Simulation summary

| Compound | Space group | Method | Result |
|---|---|---|---|
| cubic MgCuAgAl | F-43m, cubic | r²SCAN | volume 15.4 Å³/atom |
| LiFe2P3O10 | P21/m | HSE06 | computed least direct gap 4.07 eV |
| monoclinic C24H12Cl4O8S8 | C2/m, monoclinic | r2SCAN+rVV10 | nearest neighbours (H–O) 1.00 Å; nearest neighbours (C–H) 1.08 Å; nearest neighbours (C–O) 1.25 Å; nearest neighbours (C–C) 1.35 Å; nearest neighbours (C–S) 1.71 Å; nearest neighbours (C–Cl) 1.73 Å |
| monoclinic LiRaBS3 | P21/c, monoclinic | r²SCAN | energy above hull 0.0 meV/atom; cohesive energy 4.48 eV/atom; density 4.14 g/cm³; formation energy with spin-orbit coupling -1.467 eV/atom |
| monoclinic BiMo2S2 | P21/m, monoclinic | r²SCAN | electrons per atom (filled shells, S 3p) 4.3; band centre from the Fermi level (filled shells, S 3p) -4.75 eV |
| monoclinic C12H8MnN4S2 | C2/c, monoclinic | r2SCAN+rVV10 | mean field temperature 83 K; Curie Weiss temperature -83 K; magnon bandwidth 8.6 meV; fastest magnon speed 6.9 km/s |
| HfPd4Al5 | P4/mmm | r²SCAN | resistivity times mean free path along worst axis 15.9 ×10⁻¹⁶ Ω m² |
| orthorhombic Fe3IrP2 | Pmc21, orthorhombic | r²SCAN | mean Bader basin volume (Fe) 9.5 Å³; mean Bader basin volume (Ir) 15.7 Å³; mean Bader basin volume (P) 12.4 Å³ |